## a-SiO₂ with 4.1 Si-CH₃ groups/nm², etch step (*O)3Si(CH3) + HCl(g) → (*O)2SiCl(CH3) + *OH (HCl breaking the Si-O back bond), at the silicon atom originally bound to oxygen at 1.61, 1.64 and 1.66 Å and to carbon at 1.84 Å, with the 1.66 Å bond being cleaved, 1.45 nm² slab model
r2SCAN+rVV10 results
remark: one patch of a glass that a learned potential made; one site of one small amorphous model; charges from the smooth valence density
total Bader charge Q of the gas-derived atoms in the TS structure: -0.04 e